Simulation summary

| Compound | Symmetry | Case | Functional | Remark | Net spin moment of the cell [μB] | Largest spin moment on one atom [μB] |
|---|---|---|---|---|---|---|
| Rb2LaBiSe4 | P2/m, monoclinic | Rb_La⁰ center, calculated in a cell of 32 atoms | PBEsol | doubtful | 0.376 | 0.022 |
| LiRuBi2O6 | P21/c, monoclinic | Bi_Li⁰ center, calculated in a cell of 40 atoms | r2SCAN+D3(BJ)-ATM | not the ground state | 10 | 1.612 |